With DFT (PBEsol), we obtain for a neutral interstitial nitrogen atom in divanadium hydride (I4₁/amd, No. 141) (calculated in a cell of 24 atoms) a largest shift of a host atom of 2.421 Å.
Calculations on a neutral interstitial boron atom in ZrNbN₂ (P6̄m2, No. 187) (calculated in a cell of 36 atoms) with DFT (PBE) yield a largest shift of a host atom of 1.491 Å.
With DFT (PBE), we obtain for a neutral H interstitial in La2TiBiO6 (R3) (30-atom cell) a largest shift of a host atom of 0.518 Å.
With r2SCAN meta-GGA, we obtain for a neutral O interstitial in Y2TaNbO8 (C2) (24-atom cell) a largest shift of a host atom of 0.591 Å.
Calculations on a neutral H interstitial in K2RuMoO6 (P4/mmm) (30-atom cell) with DFT (PBE) yield a largest shift of a host atom of 0.143 Å.
With DFT-LDA, we obtain for a neutral H interstitial in MgCd4ZnSe6 (Pm) (24-atom cell) a largest shift of a host atom of 0.484 Å.
Calculations on a neutral Zn interstitial in MgZnO2 (Cm) (36-atom cell) with r2SCAN meta-GGA yield a largest shift of a host atom of 0.919 Å.
Calculations on a neutral iron self-interstitial in barium iron niobate (P4/mmm, No. 123) (calculated in a cell of 30 atoms) with DFT (PBEsol) (remark: not the ground state) yield a largest shift of a host atom of 0.498 Å.
With DFT (PBE), we obtain for a neutral Zn interstitial in ZnTe (F-43m) (32-atom cell) a largest shift of a host atom of 0.088 Å.
With DFT (PBEsol), we obtain for a neutral interstitial hydrogen atom in zinc-blende cadmium sulfide (calculated in a cell of 32 atoms) a largest shift of a host atom of 0.452 Å.
Calculations on a neutral bismuth self-interstitial in thallium bismuth selenide (R3̄m, No. 166) (calculated in a cell of 28 atoms) with DFT (PBE) yield a largest shift of a host atom of 1.505 Å.
Calculations on a neutral O interstitial in YScTa2O8 (P2) (24-atom cell) with DFT (PBE) yield a largest shift of a host atom of 0.500 Å.
With DFT (PBEsol), we obtain for a neutral nitrogen self-interstitial in GaAlInN₃ (P3m1, No. 156) (calculated in a cell of 24 atoms) a largest shift of a host atom of 0.676 Å.
With DFT (PBEsol), we obtain for a neutral interstitial hydrogen atom in HfZr₂Nb₃N₆ (Pm, No. 6) (calculated in a cell of 24 atoms) a largest shift of a host atom of 0.020 Å.
With DFT (PBE), we obtain for a neutral aluminum self-interstitial in InAlAsSb (Pmm2, No. 25) (calculated in a cell of 32 atoms) a largest shift of a host atom of 0.154 Å.
With DFT (PBEsol), we obtain for a neutral silicon self-interstitial in GeSi₃ (Cmcm, No. 63) (calculated in a cell of 32 atoms) a largest shift of a host atom of 0.121 Å.
Calculations on a neutral interstitial copper atom in lithium orthovanadate (Pmn2₁, No. 31) (calculated in a cell of 32 atoms) with DFT (PBEsol) yield a largest shift of a host atom of 1.806 Å.
With r2SCAN meta-GGA, we obtain for a neutral oxygen self-interstitial in YScSi₂O₇ (C2, No. 5) (calculated in a cell of 33 atoms) a largest shift of a host atom of 0.830 Å.
With DFT (PBE), we obtain for a neutral interstitial lithium atom in Mg₂CdZnTe₄ (P3m1, No. 156) (calculated in a cell of 32 atoms) a largest shift of a host atom of 0.105 Å.
Calculations on a neutral germanium self-interstitial in Sn₂Si₃Ge₅ (C2, No. 5) (calculated in a cell of 30 atoms) with DFT (PBEsol) yield a largest shift of a host atom of 0.300 Å.
Calculations on a neutral interstitial xenon atom in ScGaAl₂Se₆ (R3, No. 146) (calculated in a cell of 40 atoms) with r2SCAN meta-GGA yield a largest shift of a host atom of 2.972 Å.
Calculations on a neutral phosphorus self-interstitial in In₂PSb (R3m, No. 160) (calculated in a cell of 28 atoms) with DFT (PBEsol) yield a largest shift of a host atom of 1.638 Å.
Calculations on a neutral Bi interstitial in Al5Sb4Bi (I-4m2) (50-atom cell) with DFT (PBE) yield a largest shift of a host atom of 2.119 Å.
Calculations on a neutral carbon self-interstitial in epsilon-Fe2N-type ditungsten carbide (calculated in a cell of 27 atoms) with r2SCAN meta-GGA yield a largest shift of a host atom of 0.138 Å.